DFT results

crystal & space group & functional & result \\
\hline
WSiC2 & P6_3mc & DFT (PBE) & a-axis length 3.109 Å; unit-cell edge length c 11.27 Å \\
InSb3Te6 & Cm & r²SCAN+D3(BJ) & a-axis length 7.410 Å; unit cell dimension b 4.278 Å; unit-cell edge length c 20.55 Å \\